Computed values

When a neutral germanium vacancy in a sheet of GeSb$_{2}$Te$_{4}$ (supercell size: 28 atoms, reference: pure elements) is calculated with r2SCAN meta-GGA, the formation energy E$_{f}$ is 1.21 eV.